Calculated properties

Compound & Space group & System & Functional & Result \\
\hline
monoclinic ZnCr2O7 & #4 & - & r²SCAN & formation energy relative to the convex hull 52 meV/atom; cohesive energy of the solid 4.52 eV atom⁻¹; ρ 2.87 g/cm³ \\
cubic La6Pd13Cd4 & #229 & - & r²SCAN & occupation n_5d per La atom 2.1; La 5d-band center vs. E_F (occupied states) -2.59 eV; occupation n_4f per La atom 0.2; La 4f-band center vs. E_F (occupied states) -2.62 eV; occupation n_4d per Pd atom 9.3; Pd 4d-band center vs. E_F (occupied states) -3.10 eV \\
orthorhombic RbOH & #36 & - & r²SCAN & energy separation between the two highest valence bands 0.11 eV \\
monoclinic C6H4N4O3Zn & #14 & - & r2SCAN+rVV10 & formation energy relative to the convex hull 365 meV/atom; cohesive energy of the solid 4.94 eV atom⁻¹; ρ 2.20 g/cm³ \\
monoclinic CsKInCl3 & #12 & - & r2SCAN+rVV10 & enthalpy of formation -1.80 eV atom⁻¹ \\
triclinic C20H14BrClN2O2 & #2 & - & r2SCAN+rVV10 & closest C–Cl contact distance 1.74 angstrom; closest C–Br contact distance 1.90 angstrom \\
orthorhombic Mn3Co5 & #65 & - & r²SCAN & occupation n_3d per Mn atom 5.8; Mn 3d-band center vs. E_F (occupied states) -1.96 eV; occupation n_3d per Co atom 7.8; Co 3d-band center vs. E_F (occupied states) -2.27 eV \\
orthorhombic CaTi5O11 & #62 & - & HSE06 & calculated electronic band gap 4.17 eV \\
orthorhombic Ba2SiP4 & #62 & - & r2SCAN+rVV10 & first-neighbor distance r(P–P) 2.19 angstrom; closest Si–P contact distance 2.24 angstrom; closest Ba–P contact distance 3.12 angstrom \\
monoclinic SrFe2(PO4)2·2H2O & #12 & - & r2SCAN+U & formation energy relative to the convex hull 19 meV/atom; ρ 3.72 g/cm³ \\
cubic La3PI3 & #214 & - & r2SCAN+rVV10 & 11 component of the elastic stiffness tensor in Voigt notation 92.4 GPa; 12 component of the elastic stiffness tensor in Voigt notation 12.0 GPa; 44 component of the elastic stiffness tensor in Voigt notation 13.3 GPa \\
tetragonal SrCu2GeSi & #107 & - & r²SCAN & average Bader charge of Sr 1.36 e; average Bader charge of Cu -0.20 e; average Bader charge of Ge -0.60 e; average Bader charge of Si -0.37 e \\
tetragonal In12GaBi3 & #123 & - & r²SCAN & real part of the dielectric constant at a wavelength of 633 nm -29; dielectric loss factor ε″ at 633 nm wavelength 21 \\
monoclinic TaV5C3 & #12 & - & r²SCAN & plasma energy 3.55 eV; root-mean-square Fermi velocity 2.94 ×10⁵ m/s; product of resistivity and mean free path 12.0 ×10⁻¹⁶ Ω m²; lowest free-carrier plasma energy 3.26 eV; maximum Drude plasma frequency 3.85 eV; resistivity × MFP along the best axis 10.6 ×10⁻¹⁶ Ω m² \\
hexagonal AcTeF & #187 & - & r2SCAN+rVV10 shifted to the HSE06 gap & long-wavelength index of refraction 2.45; high-frequency dielectric constant ε_∞ 6.01; real refractive index (589 nm) 2.65; birefringence in the long-wavelength limit 0.157; double refraction for 589 nm light 0.196; absorption threshold for vertical transitions at α = 1 μm⁻¹ 1.86 eV \\
Ba3Al2Sn4 & C2/m & 119Sn Mössbauer spectrum & r²SCAN & average isomer shift relative to CaSnO3 or SnO2 1.99 mm/s \\
double perovskite Ca2CoReO6 & - & - & r2SCAN+U & bandgap pressure coefficient α_P -2.3 meV/GPa; calculated volumetric deformation potential of the energy gap 0.35 eV; calculated hydrostatic deformation potential of the lowest direct gap (dE/d ln V) 0.80 eV; d ln μ/d ln V of the magnetic moment μ 0.24; bulk modulus 151 GPa \\
orthorhombic CePtSi2 & #63 & - & r²SCAN & unscreened Drude ħω_p 2.71 eV; minimum unscreened plasma energy over polarizations 1.86 eV; energy of the lowest plasmon mode 16.36 eV; solar absorptivity of the opaque material 45 %; visible light transmission (VLT) through a 10 nm film 27 %; width of the hyperbolic frequency range 0.00 eV \\
trigonal Rb2NaIrCl6 & #164 & - & r2SCAN + SOC & r²SCAN energy gap with spin-orbit interaction 2.18 eV \\
1H-CaAlSi & #187 & - & r²SCAN & avg. Bader vol. (Ca) 14.8 Å³; avg. Bader vol. (Al) 14.1 Å³; avg. Bader vol. (Si) 38.0 Å³ \\
monoclinic La2Ti2O5Se2 & #12 & - & r²SCAN & DOS effective mass m_d* of the conduction band 1.6 m_e; N_C (300 K) 4.8e+19 cm^-3; CB1–CB2 separation 0.08 eV; hole effective mass m_p* 0.72 m_e; m*_DOS,h 1.7 m_e; valence-band effective DOS at 300 K 5.5e+19 cm^-3 \\
hexagonal ThNiIn & #189 & - & r²SCAN & N(E_F) with SOC 0.51 per eV per atom \\
La4Rh3 & I-43d & - & r²SCAN & La-5d N(E_F) per eV per La atom 0.79; La-4f N(E_F) per eV per La atom 0.076; Rh-4d N(E_F) per eV per Rh atom 0.20 \\
triclinic VPd5Pt5 & #1 & - & r²SCAN & zz component of the V electric-field-gradient tensor in its principal axis system -0.96 ×10²¹ V/m²; electric field gradient asymmetry η at the vanadium nucleus 0.93; abs(C_Q) for V 1.21 MHz; max. NQR freq. (V) 0.235 MHz \\